Simulation summary

We ran r2SCAN+rVV10 on a gain peak (mostly the antisymmetric deformation of CH3 bonded to Hf) in the infrared difference spectrum (after less before, reacting groups only, field normal to the surface, 20 cm-1 line width) of the step O-H* + HfCp2Me2 → O-Hf(C5H5)2Me* + CH4 on (101)-oriented alpha-cristobalite SiO2 with 4.9 Q3 Si-OH surface sites per nm² (1.6 nm² cell) (remark: not checked against measurements; the product may have lower forms) and found that its IR intensity gained per cell (single-line equivalent at equal height) is 3.0 km/mol.